Calculated properties

Fe-Ni-Rh-Ir compound FeNiRhIr in Pmm2, #25 by r2SCAN meta-GGA (remark: metallic, and in good metals electrons carry most of the heat) -> Pugh ratio (K/G) 2.08, longitudinal acoustic velocity 5.48 km s⁻¹, shear-wave speed c_s 2.97 km s⁻¹, average sound velocity 3.31 km s⁻¹, Θ_D 422 K, minimal lattice thermal conductivity (k_min) 1.2 W/(m·K)
SrMn5Cl12 (strontium manganese chloride) in C2/m, #12 by r²SCAN+U+rVV10 -> electron effective mass m* 2.10 mₑ
MnCrNbO6 in P42nm by HSE06 hybrid DFT -> max. abs. magnetic moment per Mn atom (within atomic spheres) 2.64 μB, max. abs. magnetic moment per Cr atom (within atomic spheres) 2.40 μB
TiV2B6 (titanium vanadium boride) in P6/mmm, #191 by r2SCAN meta-GGA -> imaginary part of the dielectric constant due to interband transitions at 0.5 eV 46, imaginary part of the dielectric constant due to interband transitions at 0.75 eV 36, imaginary part of the dielectric constant due to interband transitions at 1 eV 38, imaginary part of the dielectric constant due to interband transitions at 1.25 eV 30, imaginary part of the dielectric constant due to interband transitions at 1.5 eV 21, imaginary part of the dielectric constant due to interband transitions at 2 eV 18